| Compound | Symmetry | System | Method | Result | observed |
|---|---|---|---|---|---|
| Hf<sub>2</sub>IrAl<sub>3</sub>(02-21) | No. 166 | - | DFT-r2SCAN | E<sub>vac</sub> − E<sub>F</sub> 4.1 eV | - |
| SrCdO2 | Pmmn | - | Boltzmann transport at a constant relaxation time (r2SCAN's bands fitted to HSE06's, with spin-orbit coupling) | ratio of the maximum n-type power factor along the best axis to the worst-axis power factor at the same carrier concentration and 600 K 1.4; p-type power factor anisotropy at 600 K (best-axis peak over worst-axis value at the same doping) 1.9; p-type Fermi surface complexity factor N<sub>v</sub>*K* (10²¹ cm⁻³, 600 K) 15.1 | - |
| LiMgAl<sub>6</sub> | No. 225 | spin-orbit: if heavy | r2SCAN with the coupling to phonons | r2SCAN electronic specific heat coefficient γ, including any spin-orbit correction 9.71 mJ/(mol K²) | - |
| BaCuAs2O7 | P21/c | - | r2SCAN+U | calculated density 4.80 g/cm3; decomposition energy (negative if stable) -16 meV/atom | - |
| GdCr<sub>2</sub>SbO<sub>6</sub> | No. 7 | - | DFT-HSE06 | theoretical lowest direct bandgap 3.53 eV; theoretical energy gap including spin-orbit interaction 3.35 eV | - |
| Mg<sub>6</sub>SnS<sub>8</sub> | No. 225 | - | DFT-HSE06 | theoretical lowest direct bandgap 2.50 eV; calculated density 3.05 g/cm3; decomposition energy (negative if stable) -2 meV/atom | - |
| In<sub>2</sub>Mo<sub>6</sub>Se<sub>7</sub> | No. 146 | - | DFT-r2SCAN | total magnetic moment per atom 0.0 μB per atom | - |
| dysprosium(III) selenide | No. 62 | - | DFT-r2SCAN | E<sub>form</sub> -2.2 eV atom⁻¹ | Dy2Se3 (phase not stated): formation enthalpy = -964 kJ/mol (direct synthesis calorimetry) |